DFT results

Crystal & Space group & Case & Functional & Remark & Result \\
\hline
3C-SiC & F-43m & Ti on the C site, net charge +2, off-centre Ti in the optimised geometry, akin to an interstitial with an adjacent vacancy, scattering by mobile carriers omitted & r2SCAN + T-matrix and Boltzmann transport & this method missed its lab check on dopants that give free carriers; the defect's scattering is probably a little low; may not be converged in the phonon mesh & 300 K lattice thermal conductivity at a defect density of 1E17 cm-3 503 W m⁻¹ K⁻¹; kL (300 K, defect conc. 1e18 cm⁻³) 482 W m⁻¹ K⁻¹; lattice thermal conductivity at 300 K for a defect concentration of 1 × 10¹⁹ cm⁻³ 371 W m⁻¹ K⁻¹; lattice thermal conductivity at 300 K for a defect concentration of 1 × 10²⁰ cm⁻³ 193 W m⁻¹ K⁻¹ \\
AlN & - & P at an interstitial site, charge state -1, free-carrier scattering neglected, defect concentration 1 × 10²⁰ cm⁻³, directionally averaged & HSE06 (partly with r2SCAN force constants) + T-matrix and Boltzmann transport & the same calculation in r2SCAN missed its lab check on dopants that give free carriers; the defect's scattering is probably a little low & lattice thermal conductivity at 300 K with defect scattering from force-constant changes only (defect mass neglected) 99.2 W m⁻¹ K⁻¹ \\